* titanite (calcium titanosilicate) [C2/c], neutral Ti_Si defect, 32-atom cell, from the pure elements: DFT-r2SCAN (remark: doubtful: it includes the strain energy of another functional's geometry) E_f -0.11 eV